Q: What does r2SCAN+rVV10 give for the reaction O-H* + ZnCl2 → O-ZnCl* + HCl (first ligand exchange) on hydroxylated m-HfO2(-111) surface with 2.3 nm⁻² terminal and 2.3 nm⁻² bridging OH (periodic cell with a 1.31 nm² cross section) (remark: not checked against measurements)?
A: The adsorption energy before reaction (negative if bound) is -2.64 eV, the reaction energy (from the separated reactants to the separated products) is 0.31 eV, the reaction energy (from the separated reactants to the separated products, at the best site found) is -0.23 eV, the reaction energy (from the separated reactants to the adsorbed products, before desorption) is -0.41 eV and the desorption energy of the gaseous product is 0.71 eV.

Q: What does HSE06 on r2SCAN geometries give for an O atom (bonded to 2 In and 1 Zn; to 2 In and 1 Ga without the defect; 2.59 Å from the defect) at an O vacancy with one H 4.0 Å away (charge -1; as H on metal; the missing O was bonded to 2 In and 1 Ga; the metals nearest to the vacant site are Zn at 1.7 Å, In at 2.0 Å, In at 2.5 Å, Zn at 3.0 Å and Ga at 3.5 Å) in a-InGaZnO4 (cooling rate 270 K/ps) (remark: such values missed their lab check; a learned potential made the glass; it may ionize in a larger cell; metals trap two of the electrons, and in HSE06 such forms are almost never as stable as charge +1; the sign means little, as η is near 1)?
A: The quadrupole coupling C_Q of ¹⁷O is 2.60 MHz.

Task: estimate the r2SCAN+rVV10 result for the band of the torsion of OH bonded to Si (mixed with the bend of OH bonded to Hf; one mode per cell) at the reacting site after the step O-Hf(C5H5)(NMe2)(OH)* + H2O → O-Hf(C5H5)(OH)2* + HNMe2 (earlier: HfCp(NMe2)3 binds at O-H and loses NMe2 as HNMe2, then H2O replaces the grafted group's NMe2 with OH, releasing HNMe2) on SiO2(101) (α-cristobalite, 4.9 single silanols/nm²) (lateral cell size 1.6 nm²) (remark: the product may have lower forms).
Answer: share of the named motion in the band 52 %

Q: What does r2SCAN+rVV10 give for the band of the rock of NH2 bonded to two Ru (2 modes per cell) at the reacting site after the step N2H4 → NH2* + NH2* (N2H4 dissociates at its N-N bond) on bare Ru(0001) surface (lateral cell size 1.0 nm²) (remark: such values missed their lab check in r2SCAN+rVV10; the product may have lower forms)?
A: The harmonic wavenumber (intensity-weighted mean) is 643 cm-1 and the harmonic wavenumber with D in place of H is 477 cm-1.

Task: estimate the HSE06 ΔSCF on r2SCAN+rVV10 geometries result for an F atom (in C4F5; bonded to C; F-C 1.36 Å) of reacted hexafluorobutadiene (split into C4F5 (on Si) and F (on Si)) on H/Si(100)-(2×1) (1 ML, one H per dimer atom) (areal coverage of 0.85 per square nanometer) (remark: not checked against measurements; other products may be lower).
Answer: core-level F 1s binding-energy shift (relative to F bonded to C in gaseous C4F6, F-C 1.35 Å) -1.99 eV

Q: What does DFT-HSE06 give for S incorporated on the O sublattice in HfZrO4 [Pc] (polar orthorhombic phase, Hf and Zr in alternate (001) planes, charge -1, spin 1/2, on the O site with 1 Hf and 2 Zr at a mean 2.11 Å, about C1 symmetry, nucleus: Zr with 7 O at 2.01 to 2.34 Å, 3.83 Å from the atom with the most spin) (remark: not checked against measurements)?
A: The quadrupole coupling eQVzz/h of ⁹¹Zr is 31.6 MHz and the field-gradient asymmetry η is 0.59.

Task: estimate the RPBE//rev-vdW-DF2 result for the reaction Pt(acac)2(g) + 3/4 CH3CH(CH3)OH(g) → Pt(s) + 7/4 Hacac(g) + 3/4 CH3C(CH3)O(g) + 3/8 C2H4(g) + 1/2 CO(g) (Hacac: acetylacetone (enol), acac: acetylacetonate) (remark: this method missed its lab check, putting depositions too far uphill).
Answer: electronic reaction energy -0.35 eV, reaction free energy with each gas at 1 bar (200 °C) -1.95 eV, reaction free energy with each gas at 1 bar (300 °C) -2.24 eV and reaction free energy with each gas at 1 bar (400 °C) -2.53 eV

Task: estimate the G0W0@ωB97X-D3(BJ)//ωB97X-D3(BJ) result for gaseous Ga(OAc)3 (name: tris(acetato)gallium) (remark: not checked against measurements).
Answer: binding energy of occupied level 20 (counted from the highest, with levels of like energy grouped) 26.6 eV, binding energy of occupied level 21 (counted from the highest, with levels of like energy grouped) 30.6 eV and binding energy of occupied level 22 (counted from the highest, with levels of like energy grouped) 33.8 eV